First-principles data

Zr₂CaBaO₆ in Pmc2₁ by HSE06 hybrid DFT => theoretical least direct gap 5.24 eV
half-Heusler NiTiSi, spin polarisation off by DFT (PBE) => theoretical least direct gap 1.31 eV